Calculated properties

We ran r²SCAN on Mo$_2$Cr$_2$CN$_3$ [P3m1] and found that its formation energy is -0.37 eV/atom. When FeCo4PtNi6 [Immm] is calculated with PBEsol, the formation energy is -0.02 eV/atom. When Sb$_2$ScAlO$_6$ [R3m] is calculated with SevenNet-l3i5+D3(BJ) (machine-learned potential), the formation energy is -2.28 eV/atom. We ran HSE06 on BaSr$_3$Si$_8$ [P$\bar{3}$m1] (remark: doubtful: it includes the strain energy of another functional's geometry) and found that its formation energy is -0.37 eV/atom. We ran r²SCAN on Hg$_3$ZnSeTe$_3$ [Pmm2] and found that its formation energy is -0.32 eV/atom. We ran r²SCAN on Pd$_2$SiGe$_5$P$_4$ [P1] and found that its formation energy is -0.19 eV/atom. When K$_6$H$_4$ClF [C2/m] is calculated with r2SCAN+D4 (remark: doubtful: it includes the strain energy of another functional's geometry), the formation energy is -1.05 eV/atom. When PtHg$_4$Cu$_3$ [Pmmm] is calculated with r²SCAN, the formation energy is 0.14 eV/atom.